Computed values

| crystal | space group | case | method | average volume per atom [Å³/atom] |
|---|---|---|---|---|
| AuCuSn2 | P-31m | - | MACE-MPA-0 (machine-learned potential) | 21.7 |
| SnPtSe4 | P-3m1 | biaxially strained by -1.5% in the (0001) plane | rVV10 | 24.1 |
| Cu4TiS4 | I-42m | biaxially strained by -3% in the (001) plane | PET-OMAD-S+D3(BJ) (machine-learned potential) | 15.7 |
| KLiTa2O6 | R3 | at 6 GPa | MACE-MPA-0 (machine-learned potential) | 12.0 |